First-principles data

orthorhombic CaCl2 (Pnnm), (010) surface, 12.8 Å film | PBEsol | E_vac − E_CBM: 2.56 eV
TiNbSi4 (F222, #22), W-on-Nb substitution (W_Nb), 1 in 6 | PBEsol | length of lattice vector a: 4.766 angstrom | cell length b: 8.246 angstrom | c lattice constant: 8.571 angstrom | average distance from the dopant site to its 10 nearest neighbors: 2.667 angstrom | relative change in mean atomic volume: -0.680 %